DFT results

| formula | symmetry | case | method | mean Bader charge on 4 Hf atoms at 3.4 Å from the defect centre [e] | Bader charge on a single Hf atom at 3.5 Å from the defect centre [e] | Bader charge on a single Hf atom at 3.6 Å from the defect centre [e] | Bader charge on a single O atom at 3.6 Å from the defect centre [e] |
|---|---|---|---|---|---|---|---|
| monoclinic HfO₂ | P2₁/c | point defect Mg_Hf, q = -2 | r2SCAN | 2.64 | 2.65 | 2.64 | -1.30 |